r2SCAN+rVV10 predicts that LiZn$_{2}$InSeS$_{3}$ [P2/m] has a shear modulus of elasticity of 18 GPa and a Young's modulus of elasticity of 48 GPa.